First-principles data

formula; symmetry; system; method; remark; result
β-MnO2; P42/mnm; neutral F interstitial, 24-atom cell; DFT (LDA); -; "electronic DOS in a window of about ±0.4 eV centered on the Fermi energy 0.326 states/eV per atom; net magnetic moment of the simulation cell (spin only) 0.009 μB; largest single-site spin moment (m_max) 2.686 μB"
ordered Sn₀.₅Si₂Ge₁.₅C; Imm2; -; DFT (PBE); -; "electronic DOS in a window of about ±0.4 eV centered on the Fermi energy 0.157 states/eV per atom; enthalpy of mixing ΔH_mix from the Imm2 end members SnSi₄Ge₅ and SnSi₄C₅ 269.2 meV/atom"
TiTa2NbCo8; P3m1; Al substituting for Co (site 1 of 4), 12.5% Al; DFT (PBE); -; "electronic DOS in a window of about ±0.4 eV centered on the Fermi energy 1.297 states/eV per atom; spin polarization around the Fermi energy -3.94 %; net magnetic moment of the simulation cell (spin only) 0.824 μB; largest single-site spin moment (m_max) 0.382 μB"
VCrP₂Se₈; P1; -; rVV10; doubtful: it relaxed to a cell whose proportions differ from the given one's by over 8%; "electronic DOS in a window of about ±0.4 eV centered on the Fermi energy 0.361 states/eV per atom; spin polarization around the Fermi energy 65.19 %; largest single-site spin moment (m_max) 2.694 μB"
sodium hydride (Na₂H); P-3m1; neutral point defect Hᵢ, calculated in a cell of 27 atoms; DFT (r2SCAN); -; electronic DOS in a window of about ±0.4 eV centered on the Fermi energy 0.164 states/eV per atom
PdCoIr2Si8; Cmmm; -; PW91; -; electronic DOS in a window of about ±0.4 eV centered on the Fermi energy 0.257 states/eV per atom
W₆RhPt intermetallic; P4/mmm; point defect Au(Pt), 1 of 4 replaced; DFT (PBE); -; electronic DOS in a window of about ±0.4 eV centered on the Fermi energy 0.823 states/eV per atom
L12 Ag3Au; Pm-3m; -; DFT (PBEsol); -; "electronic DOS in a window of about ±0.4 eV centered on the Fermi energy 0.269 states/eV per atom; G_VRH 35.68 GPa; VRH-averaged elastic modulus E 98.23 GPa; mixing enthalpy (reference states: Au and Ag, both in space group Fm-3m) -45.74 meV/atom"
ZrGa₃ intermetallic; I4/mmm; point defect Al(Ga) (site 2 of 2), dopant: Al, 6.67%; DFT (PBE); -; electronic DOS in a window of about ±0.4 eV centered on the Fermi energy 0.320 states/eV per atom
L12 CuPt3; Pm-3m; -; DFT (PBEsol); -; "electronic DOS in a window of about ±0.4 eV centered on the Fermi energy 0.828 states/eV per atom; G_VRH 83.55 GPa; VRH-averaged elastic modulus E 226.5 GPa; mixing enthalpy (reference states: Cu and Pt, both in space group Fm-3m) -108.2 meV/atom; νH 0.356; isotropic aggregate VP 4.429 km/s"
MnP-type PtSi; -; point defect Al(Si), dopant: Al, 12.5%; DFT (PBEsol); -; electronic DOS in a window of about ±0.4 eV centered on the Fermi energy 0.218 states/eV per atom
TiWCS; P-6m2; neutral S vacancy (next to 6 W), 32-atom cell; DFT (PBEsol); -; electronic DOS in a window of about ±0.4 eV centered on the Fermi energy 0.391 states/eV per atom
cobalt nickel silicide (CoNiSi₄); P4/mmm; neutral point defect Va(Ni), calculated in a cell of 24 atoms; RPBE; -; electronic DOS in a window of about ±0.4 eV centered on the Fermi energy 0.240 states/eV per atom
CuGaAl intermetallic; F-43m; -; DFT (PBE); -; electronic DOS in a window of about ±0.4 eV centered on the Fermi energy 0.280 states/eV per atom
TaNbN; P31m; neutral H interstitial, 27-atom cell; DFT (PBE); -; electronic DOS in a window of about ±0.4 eV centered on the Fermi energy 0.418 states/eV per atom
BaGa₃Au₂ intermetallic; P-3m1; -; DFT (PBEsol); -; electronic DOS in a window of about ±0.4 eV centered on the Fermi energy 0.435 states/eV per atom
WN; P63/mmc; neutral H interstitial, 36-atom cell; DFT (PBE); -; electronic DOS in a window of about ±0.4 eV centered on the Fermi energy 0.400 states/eV per atom
AgCuAl₃ intermetallic; P3m1; -; DFT (LDA); -; electronic DOS in a window of about ±0.4 eV centered on the Fermi energy 0.306 states/eV per atom
MgAl₃ intermetallic; Cmmm; point defect Ga(Mg), 1 of 8 replaced; DFT (PBEsol); doubtful; electronic DOS in a window of about ±0.4 eV centered on the Fermi energy 0.347 states/eV per atom
ordered Ta₀.₅Nb₀.₅N; P321; -; DFT (PBE); doubtful; electronic DOS in a window of about ±0.4 eV centered on the Fermi energy 0.128 states/eV per atom
HfWSn₂Si₄O₁₆; P-4m2; -; DFT (PBE); -; "electronic DOS in a window of about ±0.4 eV centered on the Fermi energy 0.215 states/eV per atom; enthalpy of mixing ΔH_mix from the I-4m2 end members HfSnSi₂O₈ and WSnSi₂O₈ 3.533 meV/atom"
NbMoS4; P-6m2; -; DFT (LDA); doubtful; electronic DOS in a window of about ±0.4 eV centered on the Fermi energy 0.362 states/eV per atom
vanadium nickel silicide (VNiSi); F-43m; neutral vanadium self-interstitial, calculated in a cell of 24 atoms; optB86b-vdW; doubtful: the average over energy may be far from the value at the Fermi level itself, and can even change the other way; electronic DOS in a window of about ±0.4 eV centered on the Fermi energy 1.081 states/eV per atom
AgAl intermetallic; P-6m2; point defect Si(Al), doped with 8.33% silicon and biaxially strained by -0.8% in the (0001) plane; DFT (LDA); -; electronic DOS in a window of about ±0.4 eV centered on the Fermi energy 0.264 states/eV per atom
Ga₄Al₂N₅P; P3m1; neutral point defect Va(Ga) (site 4 of 4), calculated in a cell of 36 atoms; DFT (LDA); doubtful; electronic DOS in a window of about ±0.4 eV centered on the Fermi energy 0.182 states/eV per atom
scandium nickel silicide (ScNi₂Si₂); I4/mmm; -; DFT (LDA); doubtful: the average over energy may be far from the value at the Fermi level itself, and can even change the other way; electronic DOS in a window of about ±0.4 eV centered on the Fermi energy 0.644 states/eV per atom
Cu2Sb; P4/nmm; neutral Sb vacancy, 24-atom cell; WC; -; electronic DOS in a window of about ±0.4 eV centered on the Fermi energy 0.314 states/eV per atom
copper thallium telluride (Cu₂TlTe₂); I4/mmm; -; DFT (PBEsol); -; electronic DOS in a window of about ±0.4 eV centered on the Fermi energy 0.350 states/eV per atom
Si₃P₄; I-43d; neutral point defect P(Si), calculated in a cell of 28 atoms; DFT (PBE); -; electronic DOS in a window of about ±0.4 eV centered on the Fermi energy 0.230 states/eV per atom
HfZr2N3; P-3m1; -; PW91; -; electronic DOS in a window of about ±0.4 eV centered on the Fermi energy 0.327 states/eV per atom
ordered TiGe₀.₂₅Si₁.₇₅; C2; -; DFT (PBEsol); -; electronic DOS in a window of about ±0.4 eV centered on the Fermi energy 0.355 states/eV per atom
ThCu₂ intermetallic; P6/mmm; -; PBEsol+SOC; -; electronic DOS in a window of about ±0.4 eV centered on the Fermi energy 0.761 states/eV per atom